- MgNi2O3 (space group Fm-3m, no. 225): r2SCAN volume per atom 9.1 Å^3/atom
- Cs3TlNi2Te3S (space group P21): r2SCAN volume per atom 33.5 Å^3/atom
- Co6Ru2Al17Ge3 (space group Amm2): r2SCAN volume per atom 13.9 Å^3/atom
- AuScHf2N2 (space group P63/mmc, no. 194): LDA volume per atom 13.7 Å^3/atom